crystal	symmetry	case	theory	remark	result
rhombohedral aluminum monosulfide (AlS)	R3̄m, #166	-	PET-OMAD-S+D3(BJ) (machine-learned potential)	without LO-TO splitting	highest optical phonon frequency at Γ 498 cm^-1
tetragonal VY₂PO₈	I4̄m2, #119	-	r2SCAN meta-GGA	-	longitudinal acoustic velocity (polycrystalline average) 7.186 km/s; shear sound speed (polycrystalline) 3.662 km/s; Debye temperature from elastic wave velocities 523.9 K
orthorhombic Ag₄Au₃	Immm, #71	+3.6% uniaxial strain along [010]	r2SCAN meta-GGA	-	lowest optical phonon frequency at Γ (imaginary shown as negative) 28.27 cm^-1
monoclinic NbLaSr₂O₆	C2/m, #12	-	BEEF-vdW	-	calculated minimum vertical band gap 3.409 eV
BaSrLaTaO6	Cm	-	r2SCAN meta-GGA	without LO-TO splitting	highest optical phonon frequency at Γ 779 cm^-1
Na2SrPbCl6	R3	+2.25% shear strain between [11-20] and [1-100]	r2SCAN meta-GGA	without LO-TO splitting	highest optical phonon frequency at Γ 220 cm^-1
trigonal Mo₂HfC₂N	P3m1, #156	-	TPSS	-	average DOS within approximately ±0.2 eV of the Fermi level 0.328 states/eV per atom
tetragonal VTiGe	I4/mmm, #139	-	DFT-LDA	doubtful: it includes the strain energy of another functional's geometry	formation enthalpy -0.62 eV/atom
tetragonal CuLa₂LiO₂S₂	P4̄m2, #115	-1.6% biaxial strain in the (100) plane	HSE06 hybrid DFT	-	calculated minimum vertical band gap 3.268 eV
orthorhombic GaInPSb	Pmm2, #25	-1.5% uniaxial strain along [100]	PBEsol+D3(BJ)	-	atomic volume 25.8 Å3/atom
triclinic AlGaInBAs₂N₂	P1, #1	-	PET-MAD-S 1.6 (machine-learned potential)	-	shear modulus (VRH average) 42.58 GPa; Young's modulus (Voigt–Reuss–Hill average) 107.0 GPa; highest Γ-point phonon frequency of the simulation cell 1199 cm^-1; VRH Poisson's ratio 0.257; longitudinal acoustic velocity (polycrystalline average) 4.933 km/s; shear sound speed (polycrystalline) 2.822 km/s
cubic V₃Hf	Fm3̄m, #225	-	PET-MAD-S 1.6 (machine-learned potential)	without LO-TO splitting	highest optical phonon frequency at Γ 230 cm^-1
orthorhombic Al₂Sc₂AsS₃	Imm2, #44	-	DFT-LDA	-	average DOS within approximately ±0.4 eV of the Fermi level 0.492 states/eV per atom; mixing energy relative to Sc₄AsS₃ and Al₄AsS₃ in the I4/mmm structure 103.6 meV/atom
tetragonal GaRu₃	I4/mmm, #139	on the lattice of Mn3Ga	DFT (PBEsol)	without LO-TO splitting	highest optical phonon frequency at Γ 333 cm^-1
LaYPt2B2N2	P4mm	-	r2SCAN meta-GGA	-	bulk resistivity at room temperature 35.6 μΩ cm
tetragonal Ca₄PBiO	I4mm, #107	-	HSE06 hybrid DFT	-	calculated minimum vertical band gap 1.965 eV